First-principles data

With DFT (r2SCAN), we obtain for Y4Sb3Te in Pmmm, #47 an energy below which phonons contribute half of the electrical resistivity at 77 K of 16 meV. Calculations on Zr10Ga6C in P-31m, #162 with DFT (r2SCAN) yield an energy below which phonons contribute half of the electrical resistivity at 77 K of 12 meV. With DFT (r2SCAN), we obtain for LaMg2AuSn in I4mm an energy below which phonons contribute half of the electrical resistivity at 77 K of 7.9 meV. Calculations on YMg2ZrAu4 in P4/mmm, #123 with PBEsol + SOC yield an energy below which phonons contribute half of the electrical resistivity at 77 K of 4.6 meV.